crystal  symmetry  system  functional  theoretical direct band gap [eV]
Cd4 Se1 Te3  P3m1, #156  +2% biaxial strain in (0001), no Poisson relaxation  RPBE  0.433
Si2GeO6  C2  +0.75% uniaxial strain along [100]  PBE0@PBE  7.445